Calculations on NiPtCoFe3 in P4mm with PET-OMat-S (machine-learned potential) yield a bulk modulus of 185 GPa.

With PBEsol, we obtain for Hf4ScN4 in I4/m a bulk modulus of 223 GPa.

With MEAM (force field), we obtain for Ni4Pd in I4/mmm a bulk modulus of 187 GPa.

Calculations on La2HfZrPt2 in Ibam with PET-MAD-S 1.6 (machine-learned potential) yield a bulk modulus of 82 GPa.

Calculations on AlB2P2Sb in P3m1 with r2SCAN yield a bulk modulus of 108 GPa.

Calculations on Ba2Sr2O3 in Cmm2 with PBEsol yield a bulk modulus of 39 GPa.

Calculations on MgPd3 in Fmmm with PET-OMAD-S (machine-learned potential) yield a bulk modulus of 156 GPa.

Calculations on SnAl3PdMg3Ge in P-6 with PBEsol yield a bulk modulus of 74 GPa.

With r2SCAN, we obtain for Pt5Mg2AsP in P4mm a bulk modulus of 164 GPa.

Calculations on ZnCd3STe3 in R3m with MACE-MPA-0 (machine-learned potential) yield a bulk modulus of 40 GPa.

With MACE-MPA-0 (machine-learned potential), we obtain for Co7Ge3 in C2/m a bulk modulus of 199 GPa.

With PET-MAD-S 1.6 (machine-learned potential), we obtain for PtSrBaSi in R3m a bulk modulus of 20 GPa.

Calculations on LiCu3 in R-3m with HSE06 yield a bulk modulus of 84 GPa.

Calculations on BiSc2LiO6 in R3 with PBEsol yield a bulk modulus of 112 GPa.

Calculations on Al4Se5S in Cm with PET-OMat-S+D3(BJ) (machine-learned potential) yield a bulk modulus of 37 GPa.

Calculations on SnC5Si2 in I-4 with GFN1-xTB (tight binding) yield a bulk modulus of 242 GPa.

Calculations on Cu4Ba4TeSSe4 in P-1 with PET-OMat-S+D3(BJ) (machine-learned potential) yield a bulk modulus of 49 GPa.

Calculations on Ni5Pd2Pt2 in C2/m with PET-OMat-S (machine-learned potential) yield a bulk modulus of 196 GPa.

Calculations on Al3Cu3Ni3Nb2Ti in Imm2 with r2SCAN yield a bulk modulus of 177 GPa.

With r2SCAN, we obtain for Pt2Pd3Mn in C2 (remark: not the ground state) a bulk modulus of 195 GPa.

With PET-OMat-S (machine-learned potential), we obtain for Al10AsP7Sb2 in Pm a bulk modulus of 81 GPa.

With PET-OMat-S (machine-learned potential), we obtain for In4Al5GaAs8Bi2 in C2 a bulk modulus of 51 GPa.

With PET-OMat-S (machine-learned potential), we obtain for Au2Nb in Cmmm a bulk modulus of 182 GPa.

Calculations on Al3GaP3Sb in R3m with MACE-MPA-0 (machine-learned potential) yield a bulk modulus of 82 GPa.

With PBEsol, we obtain for In2Au in I4/mcm a bulk modulus of 79 GPa.

Calculations on ZrGe3O8 in P2 with HSE06 yield a bulk modulus of 237 GPa.

With MACE-MPA-0 (machine-learned potential), we obtain for PtCa2O4 in Pbam a bulk modulus of 110 GPa.

Calculations on MoW2Nb in Immm with MACE-MPA-0 (machine-learned potential) yield a bulk modulus of 315 GPa.

Calculations on Ti2NbIn in Cmcm with PBEsol yield a bulk modulus of 129 GPa.

With PBEsol, we obtain for GaNi2AgF8 in Cmmm a bulk modulus of 106 GPa.

Calculations on TaNbMo12 in R-3 with PBEsol yield a bulk modulus of 269 GPa.

Calculations on AlScRb2F4Cl4 in I4/mmm with r2SCAN yield a bulk modulus of 51 GPa.